DFT results

Formula, Symmetry, Functional, Bulk elastic modulus [GPa]
SnTe4Ti, P3m1, HSE06+D3(BJ), 38
CrNZr2, P-3m1, PET-OMat-S (machine-learned potential), 107